formula	case	method	remark	result
Si2H6* → 2 SiH3* on Cl-precovered Rh(211) (5.6 Cl/nm²)	1.07 nm² cell	optB88-vdW//rev-vdW-DF2	not checked against measurements; an adsorbed state may be short-lived; only a state on top of the layer, and a chemisorbed one may have been missed; it may split as it lands	reaction energy (each species adsorbed separately) -3.23 eV
(10-10) face of beta-Si3N4 carrying 4.5 NH2 and 4.5 NH groups per square nanometer	etch step (*N)2SiF2 + HF(g) → (*N)SiF3 + *NH (HF breaking the Si-N back bond, with a neighbouring group of the surface as the proton's relay; once the site has reacted with 1 HF), 1.32 nm² cell	r²SCAN+rVV10	not checked against measurements; other bonds change too	reaction energy (from the separated reactants to the product, at the best site found) -1.26 eV
otherwise H-saturated Si(110)	reaction SbH3(g) → SbH2* + H* (dissociative adsorption) at two top atoms that face each other across a trough (bare Si and bare Si), 1.25 nm² cell	HSE06-D3(BJ)//r²SCAN+rVV10	not checked against measurements	reaction energy (from the separated reactants to the product) -2.91 eV
the reaction Al(CH3)3I* → Al(CH3)2I* + CH3* on Al/Cu-terminated η2-CuAl(001) (axes b < c < a)	-	r²SCAN+rVV10//rev-vdW-DF2	this method puts whole depositions too far uphill	reaction energy (each species adsorbed separately) -0.75 eV
otherwise clean GaN(11-20)	reaction Cl* + H* → HCl(g) (recombinative desorption) at two bonded surface atoms (Ga-Cl and N-H), 1.14 nm² cell	RPBE//r²SCAN+rVV10	not checked against measurements; other bonds change too	reaction energy (to the separated products) 1.76 eV; reaction energy (to the adsorbed products, before desorption) 1.81 eV; desorption energy of the gaseous product -0.05 eV
reaction Ir(acac)(CO)2* + H* → Ir(CO)2* + Hacac* on Ir(100)	Hacac: acetylacetone (enol), acac: acetylacetonate	optB88-vdW//rev-vdW-DF2	this method puts whole depositions too far uphill	reaction energy (each species adsorbed separately) -0.42 eV
reaction Rh(CH2CHCH2)* → Rh* + CH2CHCH2* on Al/Rh-terminated RhAl(110) precovered with 3.0 I per nm²	1.01 nm² cell	RPBE//rev-vdW-DF2	this method puts whole depositions too far uphill	reaction energy (each species adsorbed separately) 0.26 eV
HfF2(a) + H(a) → HfF(a) + HF(a) step on the Si termination of HfSi(210) (axis lengths b < c < a)	-	r²SCAN+rVV10//rev-vdW-DF2	this method puts whole depositions too far uphill	reaction energy (each species adsorbed separately) 2.51 eV
the reaction Al(C2H5)3Cl* + ZrCp2Cl* → Zr(C2H5)Cp2Cl* + Al(C2H5)2Cl* on Al-terminated D023-ZrAl3(110)	-	RPBE//rev-vdW-DF2	this method puts whole depositions too far uphill	reaction energy (each species adsorbed separately) 0.09 eV
hydroxylated (0001) surface of hexagonal La2O3 with 10.0 OH groups per nm²	reaction O-H* + O-TiCl3* → (O)2TiCl2* + HCl (later ligand exchange; following O-H* + TiCl4 → O-TiCl3* + HCl; the grafted Ti is bonded to one O and two OH of the surface), 1.20 nm² cell	HSE06-D3(BJ)//r²SCAN+rVV10	not checked against measurements	reaction energy (to the separated products) 1.50 eV
surface reaction Hf(NH)Cl4(ads) → Hf(HCl)NCl3(ads) on HfN(100) with Hf/N termination	-	r²SCAN+rVV10//rev-vdW-DF2	this method puts whole depositions too far uphill	reaction energy (each species adsorbed separately) 2.44 eV
dissociation of adsorbed CH3C(CH)O into adsorbed CH3C(C)O and H on Pt(111)	-	optB88-vdW//rev-vdW-DF2	not checked against measurements	reaction energy (each species adsorbed separately) -0.07 eV
SiOCN glass (H atomic fraction 11%, model stoichiometry Si40O40N18C10H14)	reaction Si-N + H2S → Si-SH + H-N of one molecule with one Si-N bond, at one 1.75 Å bond picked for a low product, with the attacked Si bonded to 2 O and 2 N, and the leaving N to 3 Si at angles of 125° and 126° to the bond	r²SCAN on r²SCAN+rVV10 geometries	the same calculation in r2SCAN+rVV10 missed its lab check on reaction energies; the glass is a bond-switching model	reaction energy (from the free gas and the empty glass, negative if favourable) -0.40 eV
the reaction Al(CH3CH(CH2)CH3)(iPr-amd)* → Al(iPr-amd)* + CH3CH(CH2)CH3* on Al/Cu-terminated θ-CuAl2(101)	iPr-amd: N,N'-diisopropylacetamidinate	rev-vdW-DF2	this method puts whole depositions too far uphill	reaction energy (each species adsorbed separately) 0.34 eV
F/α-cristobalite SiO2(101) at a coverage of 4.9 nm⁻²	etch step (*O)2SiF2 + CF3(g) → (*O)SiF2• + *OCF3 (CF3• breaking the Si-O back bond, from the O side; once the site has reacted with 1 HF), 1.63 nm² cell	HSE06-D3(BJ)//r²SCAN+rVV10	not checked against measurements; other bonds change too	reaction energy (from the separated reactants to the product) 0.07 eV
cyclo[C(CH3)(SiCl2)CHCHCHCH]* → cyclo[C(CH3)(SiCl)CHCHCHCH]* + Cl* on the Si-terminated ZrSi2(021) surface (axes c < a < b)	-	rev-vdW-DF2	not checked against measurements	reaction energy (each species adsorbed separately) -0.60 eV
reaction SiH2I2* → SiH2I* + I* on Si-terminated PtSi(011) (axes b < a < c) precovered with 6.3 I per nm²	1.58 nm² cell	rev-vdW-DF2	not checked against measurements; the surface itself rearranges	reaction energy (each species adsorbed separately) 0.91 eV
amorphous sp²-bonded BN	reaction B-N + HBr → B-Br + H-N of one molecule with one B-N bond, at one 1.44 Å bond picked as typical, with the attacked B bonded to 3 N, and the leaving N to 3 B at angles of 110° and 119° to the bond	PBE0-D3(BJ) on r²SCAN+rVV10 geometries	the same calculation in r2SCAN+rVV10 missed its lab check on reaction energies; the glass is a bond-switching model	reaction energy (from the free gas and the empty glass, negative if favourable) 1.47 eV
surface decomposition of CH3CHCH3* to CH3CCH3* + H* on the Al termination of NiAl(100)	-	rev-vdW-DF2	not checked against measurements	reaction energy (each species adsorbed separately) 0.01 eV
the reaction CH3CH2CH2C* → CH3CH2CHC* + H* on Ni/Si-terminated NiSi(010) (axes b < a < c)	-	r²SCAN+rVV10//rev-vdW-DF2	not checked against measurements	reaction energy (each species adsorbed separately) -0.34 eV
the reaction AlH(CH3)2* → Al(CH3)2* + H* on Al-terminated γ-TiAl(110) precovered with 4.4 N(CH3)2 per nm²	1.37 nm² cell	optB88-vdW//rev-vdW-DF2	this method puts whole depositions too far uphill; the layer rearranges into a higher form than its reference, and a lower one may exist; an adsorbed state may be short-lived	reaction energy (each species adsorbed separately) -0.98 eV
HfAl2O5 (amorphous)	reaction Hf-O + NH3 → Hf-NH2 + H-O of one molecule with one Hf-O bond, mean over 3 typical bonds	rev-vdW-DF2 on r²SCAN+rVV10 geometries	the same calculation in r2SCAN+rVV10 missed its lab check on reaction energies; a learned potential made the glass; the search is unsure in glasses with a metal; at some sites the attacked bond doesn't fully break	reaction energy (from the free gas and the empty glass, negative if favourable) 1.97 eV
the reaction CH3OH* → CH3O* + H* on Mo(110) precovered with 3.6 PF3 per nm²	1.12 nm² cell	r²SCAN+rVV10//rev-vdW-DF2	not checked against measurements	reaction energy (each species adsorbed separately) -1.46 eV
loss of one H atom from adsorbed CH3C(C)C(C)CH3 to the Al/Ru-terminated RuAl(110) surface, leaving CH3C(C)C(C)CH2* and H*	-	optB88-vdW//rev-vdW-DF2	not checked against measurements	reaction energy (each species adsorbed separately) 0.33 eV